crystal  case  functional  remark  result
transfer of one hydrogen atom from Si₃H₈* to the surface, leaving SiH₃SiHSiH₃*, on NiSi(111) (Ni/Si-terminated, 2.6 preadsorbed PF₃/nm²)  1.16 nm² cell  r2SCAN+rVV10//rev-vdW-DF2  the same calculation in rev-vdW-DF2 missed its lab check on clean surfaces' barriers  reverse activation barrier from the separately adsorbed products 1.65 eV
dissociation of adsorbed SiH₂I₂ into adsorbed SiH₂I and I on F-covered, Si-terminated tetragonal MoSi₂(112) (14.5 F nm⁻²)  1.24 nm² cell  rev-vdW-DF2  this method missed its lab check on clean surfaces' barriers; the surface itself rearranges; the layer rearranges into a higher form than its reference, and a lower one may exist; the layer has a lower arrangement that the search missed; may include a further rebuilding of the surface; only an estimate, as no saddle converged  reverse activation barrier from the separately adsorbed products 4.40 eV
SiH₂I₂* scission to SiHI₂* + H* on Si-terminated IrSi (011) (axis convention b < a < c) precovered by 19.1 Ir nm⁻²  1.57 nm² cell  RPBE//rev-vdW-DF2  the surface itself rearranges; an adsorbed state may be short-lived; the saddle has no imaginary mode on a rigid slab  reverse activation barrier from the separately adsorbed products 2.03 eV
SiCl₄* scission to SiCl₃* + Cl* on Si-terminated PtSi (011) (axis convention b < a < c) precovered by 10.1 Pt nm⁻²  1.58 nm² cell  optB88-vdW//rev-vdW-DF2  the same calculation in rev-vdW-DF2 missed its lab check on clean surfaces' barriers; the surface itself rearranges; an adsorbed state may be short-lived  reverse activation barrier from the separately adsorbed products 1.98 eV
Si₃H₈(ads) → SiH₃SiH₂SiH₂(ads) + H(ads) on Me-amd-precovered (3.2 nm⁻²) Co/Si-terminated CoSi(100)  1.56 nm² cell, Me-amd: N,N'-dimethylacetamidinate  RPBE//rev-vdW-DF2  the layer rearranges into a lower form than its reference; the layer has a lower arrangement that the search missed  reverse activation barrier from the separately adsorbed products 0.76 eV
Al(CH₃)₃* → Al(CH₃)₂* + CH₃* on CH₃-precovered (6.6 nm⁻²) Al/Co-terminated CoAl(110)  0.91 nm² cell  r2SCAN+rVV10//rev-vdW-DF2  the same calculation in rev-vdW-DF2 missed its lab check on clean surfaces' barriers; the layer rearranges into a higher form than its reference, and a lower one may exist; an adsorbed state may be short-lived; only an estimate, as no saddle converged; the slab's lower magnetic state isn't used; DFT didn't follow the whole path  reverse activation barrier from the separately adsorbed products 1.46 eV
Cl loss from SiH₃Cl* to give SiH₃* and Cl* on the Si-terminated (110) facet of Mo₃Si already carrying 8.9 Si adatoms per nm²  1.35 nm² cell  RPBE//rev-vdW-DF2  -  reverse activation barrier from the separately adsorbed products 1.48 eV; energy of the transition state relative to the gas-phase reactant 0.79 eV
reaction Si₃H₈* → SiH₃SiHSiH₃* + H* on Ru/Si-terminated CsCl-type RuSi(110) with 2.1 trimethylenemethane (tmm) per nm² preadsorbed  0.97 nm² cell, tmm: trimethylenemethane  rev-vdW-DF2  this method missed its lab check on clean surfaces' barriers; the surface itself rearranges; a bond is so stretched that an adsorbate may be little more than its pieces; the layer rearranges into a higher form than its reference, and a lower one may exist; the barrier may be far too high, as the path may not begin at the reactant's lowest pose  reverse activation barrier from the separately adsorbed products 0.80 eV
the reaction Ru(C6H6)(chd)* → Ru(cyclo[CCHCHCHCHCH])(chd)* + H* on Ru(0001) precovered with 3.8 CO per nm²  1.59 nm² cell, chd: 1,3-cyclohexadiene  rev-vdW-DF2  this method missed its lab check on clean surfaces' barriers; an adsorbate's ring lies on the surface, and has nearly left its metal  reverse activation barrier from the separately adsorbed products 3.24 eV
reaction C₂H₄* → 2 CH₂* on Si-terminated NiSi₂(111) precovered with 15.6 Si per nm²  1.15 nm² cell  r2SCAN+rVV10//rev-vdW-DF2  the same calculation in rev-vdW-DF2 missed its lab check on clean surfaces' barriers; the surface itself rearranges; an adsorbed state may be short-lived; the products may have a lower form, or attract  reverse activation barrier from the separately adsorbed products 1.50 eV
elementary step Si₃H₈(ads) + F(ads) → SiH₃SiH₂SiH₂(ads) + HF(ads) on tetragonal WSi₂(112) (Si termination) precovered with 14.5 F nm⁻²  1.24 nm² cell  RPBE//rev-vdW-DF2  the surface itself rearranges; the layer rearranges into a lower form than its reference; the layer rearranges into a higher form than its reference, and a lower one may exist; the layer has a lower arrangement that the search missed; may include a further rebuilding of the surface  reverse activation barrier from the separately adsorbed products 1.97 eV
AlH(CH₃)₂* → Al(CH₃)₂* + H* over Al-terminated Al₃Ti(110) in the presence of 3.6 N(CH₃)₂ per nm²  1.4 nm² cell  r2SCAN+rVV10//rev-vdW-DF2  the same calculation in rev-vdW-DF2 missed its lab check on clean surfaces' barriers; the layer rearranges into a higher form than its reference, and a lower one may exist; an adsorbed state may be short-lived; only an estimate, as no saddle converged; the top lies below the separated reactants or products  reverse activation barrier from the separately adsorbed products 0.17 eV